Sr<sub>2</sub>FeNbO<sub>6</sub> in P4/mmm, (110) plane strained biaxially by +1.5% / r²SCAN / atomic volume 12.9 A^3/atom
K<sub>8</sub>VO<sub>6</sub> in Cmc2<sub>1</sub> / PBE+U / net magnetization 0.07 Bohr magnetons per atom
AgIn<sub>2</sub>Sn<sub>2</sub> in I4/mmm, ε = +2% along [110], all other strain components zero / PBE+D3(BJ) / DOS within ~0.2 eV of E<sub>F</sub> 0.431 states/eV per atom
ordered Ge<sub>0.25</sub>Si<sub>0.75</sub>O<sub>2</sub> in C2/m / rigid-ion Morse (force field) / atomic volume 8.6 A^3/atom